Within r2SCAN, copper iron oxide (Cu3Fe2O8) [R3m, #160] is found to have a crystal density of 5.24 g cm⁻³, a formation energy ΔEcp relative to the most competing phases of 87 meV atom⁻¹, an atomization energy per atom of 4.29 eV per atom and a density of states at the Fermi level of 0.06 per eV per atom.

zinc tungsten oxide (ZnW2O6) [P42/mnm, #136] was studied in r2SCAN, where its crystal density equals 8.93 g cm⁻³, its formation energy ΔEcp relative to the most competing phases equals 34 meV atom⁻¹ and its atomization energy per atom equals 5.92 eV per atom.

Within r²SCAN+D4, SiIF5 [P1, #1] is found to have a crystal density of 3.06 g cm⁻³ and a formation energy ΔEcp relative to the most competing phases of 131 meV atom⁻¹.

Within r2SCAN, Y3Mn5Fe [P1] is found to have a crystal density of 5.64 g cm⁻³, a formation energy ΔEcp relative to the most competing phases of 47 meV atom⁻¹, an atomization energy per atom of 3.71 eV per atom and a density of states at the Fermi level of 0.77 per eV per atom.

Within r²SCAN+D4, CPNBr2 [P21, #4] is found to have a crystal density of 2.78 g cm⁻³.

Within r2SCAN, β-Ca3Al2N4 is found to have a crystal density of 3.21 g cm⁻³, a formation energy ΔEcp relative to the most competing phases of -10 meV atom⁻¹ and an atomization energy per atom of 4.96 eV per atom. As measured, Ca3Al2N4 (monoclinic, second polymorph) has a density of 3.166 g/cm³ (single crystal, calculated from X-ray cell).

Within r2SCAN, Sc3C2Cl [P-3m1, #164] is found to have a crystal density of 3.58 g cm⁻³, a formation energy ΔEcp relative to the most competing phases of -62 meV atom⁻¹ and an atomization energy per atom of 5.97 eV per atom.

barium nickel silicide (BaNi4Si4) [I4/m, #87] was studied in r2SCAN, where its crystal density equals 5.89 g cm⁻³, its atomization energy per atom equals 4.84 eV per atom and its density of states at the Fermi level equals 0.49 per eV per atom.

ordered Cs0.75Li0.25Pb [R3m, #160] was studied in r2SCAN, where its crystal density equals 4.79 g cm⁻³, its formation energy ΔEcp relative to the most competing phases equals 115 meV atom⁻¹ and its atomization energy per atom equals 2.15 eV per atom.

Within r2SCAN, Gd(TeO3)F [P21/m, #11] is found to have a crystal density of 5.31 g cm⁻³ and an atomization energy per atom of 5.22 eV per atom.

Within r2SCAN, HfNb4GeB2 [I4/mcm] is found to have a crystal density of 9.08 g cm⁻³, an atomization energy per atom of 6.62 eV per atom and a density of states at the Fermi level of 0.59 per eV per atom.

Within r²SCAN+rVV10, Ba4NI2Cl3 [C2] is found to have a crystal density of 4.18 g cm⁻³ and an atomization energy per atom of 4.23 eV per atom.

Within r2SCAN, calcium aluminum oxide (CaAl2O4) [Fd-3m, #227] is found to have a crystal density of 3.49 g cm⁻³, a formation energy ΔEcp relative to the most competing phases of 147 meV atom⁻¹ and an atomization energy per atom of 6.13 eV per atom. As measured, CaAl2O4 (P21/c) has a density of 2.981 g/cm³ (298 K).

Within r2SCAN, rubidium gallium hydride (Rb2GaH3) [R3m, #160] is found to have a crystal density of 2.69 g cm⁻³, a formation energy ΔEcp relative to the most competing phases of 39 meV atom⁻¹ and an atomization energy per atom of 2.14 eV per atom.

Na6NiCl8 [Fm-3m] was studied in r²SCAN+U, where its crystal density equals 2.33 g cm⁻³ and its formation energy ΔEcp relative to the most competing phases equals 6 meV atom⁻¹.

BaMgAsH [P63mc, #186] was studied in r2SCAN, where its crystal density equals 4.04 g cm⁻³ and its atomization energy per atom equals 3.21 eV per atom.

Within r2SCAN, Ba3OsON4 [I4/mcm, #140] is found to have a crystal density of 6.79 g cm⁻³, a formation energy ΔEcp relative to the most competing phases of -30 meV atom⁻¹ and an atomization energy per atom of 5.20 eV per atom.

EuOsB4 [Cmmm] was studied in r2SCAN, where its crystal density equals 10.15 g cm⁻³, its formation energy ΔEcp relative to the most competing phases equals 56 meV atom⁻¹, its atomization energy per atom equals 6.29 eV per atom and its density of states at the Fermi level equals 0.39 per eV per atom.

ordered Cs0.5Rb0.5PbF3 [Pmc21, #26] was studied in r²SCAN+rVV10, where its crystal density equals 6.12 g cm⁻³ and its atomization energy per atom equals 4.03 eV per atom.

scandium rhodium platinum germanide (Sc2RhPtGe2) [Pnma, #62] was studied in r2SCAN, where its crystal density equals 8.57 g cm⁻³, its formation energy ΔEcp relative to the most competing phases equals 62 meV atom⁻¹, its atomization energy per atom equals 5.53 eV per atom and its density of states at the Fermi level equals 0.44 per eV per atom.

Hf2OsPtSb2 [I-42d] was studied in rev-vdW-DF2, where its crystal density equals 12.90 g cm⁻³ and its formation energy ΔEcp relative to the most competing phases equals -48 meV atom⁻¹.

Within r2SCAN, lithium beryllium fluoride (Li2BeF4) [Cmcm, #63] is found to have a crystal density of 2.49 g cm⁻³, a formation energy ΔEcp relative to the most competing phases of 67 meV atom⁻¹ and an atomization energy per atom of 4.76 eV per atom.

Within r²SCAN+U, strontium lanthanum cobalt oxide (Sr3LaCo2O8) [Amm2, #38] is found to have a crystal density of 5.92 g cm⁻³ and a formation energy ΔEcp relative to the most competing phases of -12 meV atom⁻¹.

Ba4Sb2O [I4mm] was studied in r²SCAN+rVV10, where its crystal density equals 5.33 g cm⁻³, its formation energy ΔEcp relative to the most competing phases equals -66 meV atom⁻¹ and its atomization energy per atom equals 4.29 eV per atom.